Simulation summary

an O vacancy with added 2 F near the interface of amorphous HfO2 on amorphous InGaZn4O7 (0.2 Å into the amorphous HfO2 from interface 1) was studied in r2SCAN (remark: one site in one model; shallow levels aren't counted), where its equilibrium charge state over the entire bandgap of amorphous InGaZn4O7 equals 0.00 e. Al replacing Zn, plus added H, near the interface of an amorphous Al2O3 layer on amorphous InGaZn4O7 (within non-crystalline InGaZn4O7, 0.1 Å from interface no. 1) was studied in HSE06 (remark: one site in one model; shallow levels aren't counted; the passivant doesn't stay bonded at the defect; its depth differs with its charge), where its equilibrium charge state over the entire bandgap of amorphous InGaZn4O7 equals 2 e.